Computed values

formula	case	method	remark	energy relative to N on the surface [eV]
N absorbed interstitially below the stepped Ir(211) surface	weakest-bound of 4 N_ads per cell (5.5 nm⁻²) taken to its lowest-energy N_sub site ≤ 2.15 Å deep, the rest remaining N_ads	rev-vdW-DF2	this method missed its lab check on pure metals; reference state: metastable, as a structure with two adatoms bonded lies lower	1.70